Calculations on an O atom (bonded to 2 Al at 1.75 to 1.81 Å and 2 Mo at 2.26 to 2.46 Å; 1.9 Å into the amorphous Al2O3 from the electrode's outer plane) in a stack of a-Al2O3 between molybdenum (110) contacts with r2SCAN ΔSCF (remark: atoms' shifts narrowly missed their lab check; one small model of the interface; the stack has a lower, rebuilt form; the shift's zero is unsure by a few tenths of an eV) yield a core-level shift (CLS) of O 1s from its mean binding energy in amorphous Al2O3 between 3 and 5.5 Å from the metal of -0.20 eV. Calculations on an O atom (bonded to 1 H at 0.96 Å and 1 Si at 1.61 Å with an angle of 115°; 3.8 Å into the amorphous SiO2 from the interface) in a stack of SiO2/Si(001) with PBEsol ΔSCF on HSE06 geometries (remark: atoms' shifts narrowly missed their lab check; one small model of the interface) yield an O 1s CLS vs. mean BE inside a-SiO2 of -0.18 eV, a ΔEB(O 1s, initial state) relative to the amorphous SiO2 interior mean of -0.42 eV and a screening contribution to the O 1s binding energy shift relative to the average in the amorphous SiO2 interior of 0.24 eV.